Computed values

| compound | symmetry | system | functional | remark | cell volume per atom [Å3/atom] |
|---|---|---|---|---|---|
| Pt3Cu2 | R-3m | - | optB86b-vdW | - | 14.1 |
| BaSrCaFeO5 | Imm2 | - | DFT (PBEsol) | doubtful | 13.5 |
| Ge4TeSSe6 | P3m1 | - | rVV10 | - | 24.0 |
| MgZn3S2Se2 | R-3m | - | DFT (PBEsol) | - | 17.5 |
| InAu2Bi | Pm | at 2 GPa | DFT (r2SCAN) | - | 22.5 |
| Ti3TaGa2C2 | P3m1 | - | OFR2 | - | 13.6 |
| WZrMo2S8 | P-6m2 | - | r2SCAN+D3(BJ) | - | 18.9 |
| BaMg2O3 | Immm | at 4 GPa | r2SCAN+D3(BJ) | - | 12.7 |